Simulation summary

Within HSE06, MnPt₂Zr(100) (I-4m2) (7.8 Å film) is found to have a theoretical E_gap of 0.0 eV.
Within PBEsol, AuCsS₂ (P4/mbm) is found to have a theoretical E_gap of 1.0 eV.
N₄NbTa₂Zr(11-20) (P-6m2) (7.5 Å film) was studied in r2SCAN+D3(BJ), where its theoretical E_gap equals 0.0 eV.
Within r2SCAN, Cl₆CrNaTl₂(10-10) (P-3m1) (6.0 Å film) is found to have a theoretical E_gap of 2.4 eV.
In experiments on FeSi2 (β, Cmce), the band gap is 0.83 eV (single crystal, indirect, p-type, extrapolated to 0 K, exciton binding energy of 12.6 meV assumed, optical absorption). tetragonal FeSi₂(001) (10.2 Å film) was studied in HSE06, where its theoretical E_gap equals 0.0 eV.
CrCoP (Pnma) was studied in HSE06, where its theoretical E_gap equals 0.0 eV.
La2Ir2Pt2P3 (I-4m2) was studied in HISS, where its theoretical E_gap equals 0.0 eV.
AlLiO₂ (R3m) was studied in GW (G0W0 from HSE06), where its theoretical E_gap equals 5.2 eV.
The (11-20) surface of Pt2CuIn4 (R-3m) (6.4 Å film) was studied in HSE06, where its theoretical E_gap equals 0.0 eV.
Au₂Cu₈Ge(100) (C2/m) (12.6 Å film) was studied in r2SCAN+SOC, where its theoretical E_gap equals 0.0 eV.
CsRb3Pt2Bi4 (Amm2) was studied in PBE0, where its theoretical E_gap equals 1.5 eV.
Within HSE06, As₃BGa₄Sb₂ (R3m) is found to have a theoretical E_gap of 0.4 eV.